First-principles data

Compound	Case	Functional	Remark	Result
reaction Ir(EtCp)(chd)* + O* → Ir(cyclo[CH2CHCHCHCHCH])(EtCp)* + OH* on Ir(211)	chd: 1,3-cyclohexadiene	rev-vdW-DF2	a much lower path may exist	breaking C-H bond distance at the TS 1.40 Å; H-O bond length in the transition state (forming bond) 1.47 Å; magnitude of the imaginary frequency at the transition state in the rigid-slab approximation 1210 cm⁻¹; net atomic Bader charges summed over the adsorbate in the transition state -0.71 e; ZPE correction to Ea,fwd -0.15 eV
*CCHCHCHC → *CCHCHCC + *H over Ru(10-15)	-	rev-vdW-DF2	-	breaking C-H bond distance at the TS 1.70 Å; magnitude of the imaginary frequency at the transition state in the rigid-slab approximation 891 cm⁻¹; net atomic Bader charges summed over the adsorbate in the transition state -1.32 e; ZPE correction to Ea,fwd -0.16 eV
cyclo[C(CCH)CHCHCHCHCH]* + * → cyclo[C(CCH)CCHCHCHCH]* + H* over Mo(110)	-	rev-vdW-DF2	-	breaking C-H bond distance at the TS 1.57 Å; magnitude of the imaginary frequency at the transition state in the rigid-slab approximation 1148 cm⁻¹; net atomic Bader charges summed over the adsorbate in the transition state -2.19 e; ZPE correction to Ea,fwd -0.16 eV
*CH3CH2CHC → *CH3CHCHC + *H over Rh(211)	-	rev-vdW-DF2	-	breaking C-H bond distance at the TS 1.40 Å; magnitude of the imaginary frequency at the transition state in the rigid-slab approximation 590 cm⁻¹; net atomic Bader charges summed over the adsorbate in the transition state -0.31 e; ZPE correction to Ea,fwd -0.13 eV